oxidative addition reaction RhCl(PF3)2 + CH3OH → RhH(CH3O)Cl(PF3)2 in the gas phase | ωB97M-V//ωB97X-D3(BJ) (remark: this method missed its lab check on activation energies) | activation enthalpy at 298 K relative to the separated reactants on the singlet surface: 72.4 kJ mol⁻¹
the gas-phase reaction GaH2(NH2) → GaH + NH3 | r2SCAN-D4//PBE0-D3(BJ) (remark: not checked against measurements) | single-step enthalpy barrier at 298 K: 243.4 kJ mol⁻¹
gas-phase reaction TaCl5 + H2 → TaHCl4 + HCl | CCSD(T)//PBE0-D3(BJ) (remark: not checked against measurements) | ΔH^‡ at 298 K for one step, referenced to isolated reactants: 119.9 kJ mol⁻¹
gas-phase reaction B(iBu)Cl2 → BHCl2 + Me2C=CH2 | CCSD(T)//PBE0-D3(BJ) (remark: the same calculation in ωB97M-V missed its lab check) | single-step enthalpy barrier at 298 K: 143.7 kJ mol⁻¹
gas-phase protolysis Ni(CH2CHCH2)Cp + HCOOH → Ni(CH2CHCH2)(HCOO) + CpH | PW6B95-D3(BJ)//ωB97X-D3(BJ) (remark: the same calculation in ωB97M-V missed its lab check on activation energies; part of the path wasn't followed, so the barrier may be higher) | activation enthalpy at 298 K relative to the separated reactants on the singlet surface: 63.6 kJ mol⁻¹
gas-phase reaction AlH2(OiPr) → AlH2(OH) + propene | r2SCAN-D4//PBE0-D3(BJ) (remark: not checked against measurements) | single-step enthalpy barrier at 298 K: 238.0 kJ mol⁻¹
gas-phase reaction GeH3(OEt) → GeH3(OH) + C2H4 | CCSD(T)//PBE0-D3(BJ) (remark: not checked against measurements) | single-step enthalpy barrier at 298 K: 265.4 kJ mol⁻¹
exchange reaction MoO2Cl2(g) + SiH(CH3)3(g) → MoH(O)2Cl(g) + SiCl(CH3)3(g) | ωB97M-V//ωB97X-D3(BJ) (remark: not checked against measurements) | activation enthalpy at 298 K relative to the separated reactants on the singlet surface: 74.5 kJ mol⁻¹
the gas-phase abstraction SiCl(CH3)3 + SiH3 → Si(CH3)3 + SiH3Cl | r2SCAN-D4//ωB97X-D3(BJ) (remark: the same calculation in ωB97M-V missed its lab check on activation energies) | enthalpy of activation at 298 K (doublet pathway, from separated reactants): 82.0 kJ mol⁻¹
gas-phase reaction SiI3N(C(CH3)(NCH3))(CH3) → CH3NC(CH3)NCH2 + SiHI3 | RPBE//PBE0-D3(BJ) (remark: the same calculation in ωB97M-V missed its lab check on main-group barriers) | single-step activation enthalpy at 298 K: 213.1 kJ mol⁻¹
gas-phase reaction Al(dmap)(CH3)2 → Al(CH3N(CH2)CH2CH(CH3)O)(CH3) + CH4, dmap: 1-dimethylamino-2-propoxide | r2SCAN-D4//PBE0-D3(BJ) (remark: the same calculation in ωB97M-V missed its lab check on main-group barriers) | single-step activation enthalpy at 298 K: 222.6 kJ mol⁻¹
the gas-phase reaction In(NiPr2)3 → InH(NiPr2)2 + iPrN=CMe2 | ωB97M-V//PBE0-D3(BJ) (remark: not checked against measurements) | single-step enthalpy barrier at 298 K: 130.4 kJ mol⁻¹ | Δ‡G (one step, 298 K, 1 bar): 135 kJ mol⁻¹ | Δ‡G (one step, 500 K, 1 bar): 137 kJ mol⁻¹ | Δ‡G (one step, 700 K, 1 bar): 138 kJ mol⁻¹